DFT results

Within rev-vdW-DF2, the band of the bend of OH bonded to Si (mixed with the Si-O stretch of OH bonded to Si; motion of the slab's own bonds; the highest in wavenumber of 4 such; one mode per cell) at the reacting site after the step O-H* + O-MoCl4* → (O)2MoCl3* + HCl (earlier: MoCl5 binds at O-H and loses Cl as HCl) on amorphous SiO2 slab bearing 4.1 OH per square nanometer of surface (A_cell = 1.5 nm²) (remark: such values missed their lab check in r2SCAN+rVV10; one small patch, and a learned potential made the glass; the product may have lower forms) is found to have a band position (harmonic approximation) of 1042 cm^-1.
Within rev-vdW-DF2, the band of the Si-Si stretch of SiH2 bonded to Cl and Si (mixed with the motion of the slab's own bonds; one mode per cell) at the reacting site after the step SiH3Cl(g) → SiH2Cl* + H* (at the two atoms of one dimer (bare Si and bare Si)) on (2×1) reconstruction of clean Si(001) (A_cell = 2.4 nm²) (remark: the product may have lower forms) is found to have a band position (harmonic approximation) of 442 cm^-1.